Computed values

[DFT-LDA] Co2Si in Fm-3m, +2% biaxial strain in the (001) plane: density of states within about 0.2 eV of the Fermi energy = 1.476 states/eV per atom, average v_F = 2.944 10⁵ m/s, spin polarization near E_F = -26.06 %, max. atomic spin moment m_s = 0.208 Bohr magnetons, strain energy E_s = 8.560 meV/atom, average in-plane normal stress (+ tensile, − compressive) = 5.950 GPa
[Stillinger-Weber (force field)] Hg2ZnSe3 in Imm2: atomic volume = 26 Å3/atom
[GGA-PBEsol] MgPb3Sn2Te6 in C2/m: calculated band gap = 0.5 eV
[WC] GeSiC2 in R3m, +2.4% shear strain between [1-100] and [0001]: strain energy E_s = 2.277 meV/atom, shear stress = 2.571 GPa
[HISS] LiY2AuO2Te2 in P-4m2: lowest ω_opt(Γ) (< 0 if imaginary) = 35.26 cm^-1
[rVV10] MnGa4 in Im-3m, +1% biaxial strain parallel to (111): net magnetization = 0.0 μB/atom
[GLLB-SC] MgCd2HgSe4 in Pmm2 (remark: doubtful): orientationally averaged effective hole mass (harmonic average) = 0.291 m0
[SCAN] chalcopyrite CdGeAs2: atomic volume = 25 Å3/atom